Calculated properties

Within TASK, V_Ga near the interface of SiO2 on polar GaN surfaces (d = 1.2 Å from interface 2 into GaN, (000-1) N-face of GaN abutting SiO2, NN: 4 N) (remark: one site in one model; one charge is only metastable; includes a wider rearrangement of the stack; not converged with the cell's size; the same calculation in HSE06 missed its lab check) is found to have a thermodynamic charge-state transition energy (+4/+3) from the valence band top of GaN of -0.51 eV. Within HISS, a V_N–H pair near the Si3N4/GaN heterointerface on the polar faces (5.1 Å inside the a-Si3N4 layer, measured from interface 1 with the Ga-face (0001) of GaN) (remark: one site in one model; the passivant doesn't stay bonded at the defect; includes a wider rearrangement of the stack; its rebonding leaves an atom further out short of a bond; its depth differs with its charge; the same calculation in HSE06 missed its lab check) is found to have a thermodynamic charge-state transition energy (+2/+1) from the valence band top of GaN of 2.43 eV and a thermodynamic charge-state transition energy (+1/0) from the valence band top of GaN of 3.47 eV. Ga vacancy near the interface of coherently strained Al0.5Ga0.5N on GaN(0001) (GaN side of interface 1, the Ga-face (0001) of GaN facing Al0.5Ga0.5N, 6.2 Å in, 4 N neighbours) was studied in HISS (remark: one site in one model; the same calculation in HSE06 missed its lab check), where its thermodynamic charge-state transition energy (0/-1) from the valence band top of GaN equals 1.80 eV, its thermodynamic charge-state transition energy (-1/-2) from the valence band top of GaN equals 2.27 eV and its thermodynamic charge-state transition energy (-2/-3) from the valence band top of GaN equals 2.70 eV. Within HSE06, interstitial hydrogen close to the interface between HfO2 and GaN(0001) (a-HfO2/GaN(000-1) (N face) interface 2, 4.6 Å into the a-HfO2, 1 O bonded at q = +1, 3 Hf bonded at q = -1) (remark: one site in one model; this method missed its lab check) is found to have a thermodynamic charge-state transition energy (+1/-1) from the valence band top of GaN of 2.78 eV, a thermodynamic transition level (+1/-1), energy below the conduction band edge of GaN of 0.43 eV, a thermodynamic charge-state transition energy (+1/-1) measured from the valence band top of amorphous HfO2 of 3.70 eV and a trap depth below the conduction band of amorphous HfO2, +1/-1 transition of 1.86 eV. Within HSE06, an interfacial N dangling bond backed by three Ga, with F added, in Al2SiO5/GaN(0001) (1.2 Å deep in GaN, interface 2, N-face (000-1) GaN/Al2SiO5) (remark: one site in one model; a metastable level; a lower structure may be missing; the carrier is trapped on other atoms nearby; this method missed its lab check) is found to have a thermodynamic charge-state transition energy (+1/0) from the valence band top of GaN of 0.67 eV. Within TASK, Ga vacancy near the interface of coherently strained Al0.25Ga0.75N on GaN(0001) (GaN side of interface 1, the Ga-face (0001) of GaN facing Al0.25Ga0.75N, 6.2 Å in, 4 N neighbours) (remark: one site in one model; one charge is only metastable; the defect moves or rebonds away from this site; a broken-symmetry spin state; the same calculation in HSE06 missed its lab check) is found to have a thermodynamic charge-state transition energy (+2/+1) from the valence band top of GaN of -0.33 eV.